First-principles data

Calculations on β-Ga2O3 (C2/m) with 4.17% Re occupancy of the Ga sublattice (N_Re = 1.6×10²¹ cm⁻³) (neutral dopants periodically arranged on C_s sites with 6-fold oxygen coordination, undoped lattice constants from r2SCAN, SOC omitted) with HSE06 on r2SCAN geometries (remark: not checked against measurements) yield a calculated average energy of the second-lowest in-gap majority-spin Re d state, referenced to the valence band maximum of 3.30 eV, a calculated bottom of the second-lowest majority-spin Re d level in the gap (above the valence band edge) of 3.27 eV, a calculated top of the second-lowest majority-spin Re d level in the gap (above the valence band edge) of 3.33 eV, a second-lowest majority-spin Re-d gap level occupancy of 100 % and a share on Re of the second-lowest majority-spin Re d level in the gap of 82 %.